## trigonal BaMnPtO6 (space group #149), neutral antisite platinum on the manganese sublattice (Pt_{Mn}), 54-atom simulation cell, with respect to the elemental phases
r²SCAN results
formation energy: 4.24 eV